DFT results

With r2SCAN+rVV10, we obtain for a random mixed crystal of Mg₀.₈₈₆Cd₀.₁₁₄Se (space group P6₃mc, no. 186) an enthalpy of mixing of 1.0 meV atom⁻¹, a regular-solution coefficient of the mixing energy of 0.019 eV per shared site, a mass density of 3.58 g/cm³ and an excess volume over the linear Vegard interpolation between end members of 0.0 %.
With r2SCAN with HSE06 band edges, we obtain for the Sn_C defect in 4H-SiC (space group P6₃mc, no. 186) (2b site (1/3, 2/3, 0.44)) a ZPL position for electron capture by a center of charge +1 of 2.03 eV, a Franck–Condon shift for electron capture at charge +1 of 0.31 eV, a mean energy of the phonons coupled to electron capture by a center of charge +1 of 84 meV, a lower-bound Huang-Rhys factor for capture of an electron by the defect with charge +1 of 3.7, a classical barrier for electron capture by multiphonon emission at a center of charge +1 of 2.38 eV and a peak emission energy Eem for electron capture at charge +1 (if radiative) of 1.72 eV.
With r2SCAN, we obtain for trigonal Ba₂H₃I(101̄0) surface (space group P3̄m1, no. 164) (outermost layer a half layer of HI, subsurface BaH, from the bulk band edges) an EA of 1.91 eV.
Calculations on Al vacancy in Ag2Al2Se3S (space group C2) with r2SCAN with HSE06 band edges yield a ZPL position for electron capture by a center of charge -1 of 1.28 eV, a Franck–Condon shift for electron capture at charge -1 of 1.77 eV, a mean energy of the phonons coupled to electron capture by a center of charge -1 of 21 meV, a lower-bound Huang-Rhys factor for capture of an electron by the defect with charge -1 of 85.2 and a classical barrier for electron capture by multiphonon emission at a center of charge -1 of 0.03 eV.
Calculations on the Si_B defect in monoclinic Ga₇BN₈ (space group Cm, no. 8) (in the growth environment that most promotes this defect) with r2SCAN with HSE06 band edges (remark: Its formation energy is below zero at every Fermi level, so either the crystal takes up this defect in bulk, or a competing phase that would limit it isn't listed) yield a formation energy for EF in the middle of the band gap of -2.30 eV.
With r2SCAN with HSE06 band edges, we obtain for the In_Cd defect in B1 CdO (remark: Its formation energy is below zero at every Fermi level, so either the crystal takes up this defect in bulk, or a competing phase that would limit it isn't listed) a (0/+1) donor level above the valence band of 0.89 eV and a (0/+1) donor level below the conduction band of 0.01 eV.
With r2SCAN, we obtain for orthorhombic La₂BiCuS₅(101) surface (space group Pnma, no. 62) (outermost layer a half layer of S, subsurface S) a height of occupied surface states above the valence-band maximum (VBM) of 0.71 eV and a direction-averaged surface stress (tensile positive) of -0.1 N/m.
With r2SCAN with HSE06 band edges, we obtain for the Gd_Ba defect in triclinic BaV₈O₂₁ (space group P1̄, no. 2) (remark: further charges may be stable; 4f levels left out) a (0/+1) donor level below the conduction band of 0.05 eV.
Calculations on monoclinic Mn₂HfSe₆ (space group C2/m, no. 12) with r2SCAN+rVV10 yield a calculated monolayer band gap of 0.29 eV, a calculated lowest single-layer direct bandgap of 0.48 eV and a calculated monolayer band gap with spin-orbit coupling of 0.16 eV.
Calculations on monoclinic CdZn₂S₃(331̄) surface (space group Cc, no. 9) (outermost layer CdZn₂S₃, subsurface CdZn₂S₃, from the bulk band edges) with HSE06 yield an EA of 3.91 eV.
With HSE06, we obtain for the Siᵢ–P_Si complex in c-Si (remark: P_Si–Si_i(0) has rearranged away from the named sites; P_Si–Si_i(-1) has rearranged away from the named sites) a (−1/0) acceptor level above the valence band of 0.72 eV and a (−1/0) acceptor level below the conduction band of 0.43 eV.
Calculations on a random mixed crystal of Mo₀.₂₅Cr₀.₇₅ (space group Im3̄m, no. 229) with r2SCAN yield a formation energy from the elements of 0.09 eV atom⁻¹.
With r2SCAN+U, we obtain for monoclinic Fe₂TiO₅(100) surface (space group C2/c, no. 15) (outermost layer O, subsurface Fe, O and TiO) a perpendicular relaxation of the outermost oxygen atoms away from the slab's central plane of -0.01 angstrom.
Calculations on monoclinic CuTi(PO₄)₂(011) surface (space group P2₁/m, no. 11) (outermost layer a half layer of O, subsurface Cu, a half layer of O and P) with r2SCAN yield a surface energy γ of 0.63 J/m^2.
With r2SCAN with HSE06 band edges, we obtain for the Be_B defect in rhombohedral Sr₂Ca(BO₃)₂ (space group R3̄m, no. 166) (remark: further charges may be stable; The perfect crystal gains by a distortion that a defect or a carrier set off in another calculation, so it is probably unstable at 0 K, and these numbers are for the undistorted form) an unpaired-spin count for q = 0 of 1 and an unpaired-spin count for q = -1 of 0.00.
Calculations on ZrTeSeS (space group P21/m) with r2SCAN+rVV10 yield an electronic density of states N(EF) with SO coupling of 0.05 per eV per atom.